Compound & Space group & System & Functional & Electron work function [eV] \\
\hline
MnNi$_2$ & No. 65 & (5 1 1) facet & r2SCAN meta-GGA & 4.33 \\
Cu2MnSn & Fm-3m & (100) surface & r2SCAN meta-GGA & 4.31 \\
Fe$_{13}$Co$_2$ & No. 12 & (3 1 $\bar{3}$) facet & r2SCAN meta-GGA & 4.91 \\
Mg$_2$Ir$_6$B & No. 225 & (1 1 1) facet & r2SCAN meta-GGA & 4.92 \\
MnGa$_3$ & No. 136 & (1 1 1) facet & r2SCAN meta-GGA & 4.18 \\
AuIn$_2$ & No. 225 & (1 1 0) facet & r2SCAN meta-GGA & 4.34 \\
AlIr$_2$O$_6$ & No. 150 & (10$\bar{1}$0) facet & r2SCAN meta-GGA & 6.21 \\
YCoNi & No. 74 & (1 0 3) facet & r2SCAN meta-GGA & 3.32 \\
LaAg$_2$Bi$_2$ & No. 63 & (1 0 1) facet & r2SCAN+rVV10 & 3.79 \\
Fe13Ge2 & C2/m & (110) surface & r2SCAN meta-GGA & 4.19 \\
TaOs$_3$ & No. 221 & (1 1 0) facet & r2SCAN meta-GGA & 4.46 \\
Co$_2$PS$_3$ & No. 4 & (0 0 1) facet & r2SCAN meta-GGA & 5.02 \\
Fe$_6$Ga & No. 12 & (1 0 $\bar{1}$) facet & r2SCAN meta-GGA & 4.06 \\
Ti$_2$Ta$_3$W & No. 2 & (1 1 2) facet & r2SCAN meta-GGA & 4.72 \\
Ir$_2$Pb$_3$ & No. 167 & (01$\bar{1}$2) facet & r2SCAN meta-GGA & 4.12 \\
Y$_3$Rh & No. 62 & (0 3 1) facet & r2SCAN meta-GGA & 3.31 \\
Sm$_3$Co$_2$Ge$_3$ & No. 63 & (1 7 0) facet, non-spin-polarized & GGA-PBEsol & 3.04 \\
CaNi$_3$Zn$_2$ & No. 65 & (2 2 1) facet, non-spin-polarized & r2SCAN meta-GGA & 3.69 \\
CeCr$_2$Si$_2$C & No. 123 & (1 1 3) facet & r2SCAN meta-GGA & 4.00 \\
Ag$_6$CdF$_{12}$ & No. 148 & (01$\bar{1}$2) facet & r2SCAN meta-GGA & 6.73 \\
ThMnCo4 & P-6m2 & (11-21) surface & r2SCAN meta-GGA & 3.76 \\
CaW$_3$O$_9$ & No. 11 & (1 0 $\bar{2}$) facet & r2SCAN meta-GGA & 4.33 \\
A15 niobium-germanium & No. 223 & (2 1 1) facet & r2SCAN meta-GGA & 3.80 \\
Zr$_2$Ir & No. 140 & (1 0 0) facet & r2SCAN meta-GGA & 3.76 \\
trinickel boride (Ni$_3$B) & No. 62 & (0 1 0) facet, non-spin-polarized & r2SCAN meta-GGA & 4.28 \\
ThNiGe$_3$ & No. 10 & (1 1 $\bar{2}$) facet, non-spin-polarized & r2SCAN meta-GGA & 3.98 \\
HfCo$_2$B$_2$ & No. 139 & (1 1 6) facet, non-spin-polarized & r2SCAN meta-GGA & 4.21 \\
scandium monotelluride (ScTe) & No. 194 & (10$\bar{1}$0) facet & r2SCAN meta-GGA & 3.48 \\
Fe6Zn & R-3m & (0001) surface & r2SCAN meta-GGA & 4.30 \\
CaLa2Bi2 & P4/mbm & (201) surface & r2SCAN meta-GGA & 3.15 \\
La2Au2Cd & P4/mbm & (211) surface & r2SCAN meta-GGA & 3.04 \\
Zr5Sn3Si & P63/mcm & (11-22) surface & r2SCAN meta-GGA & 3.99 \\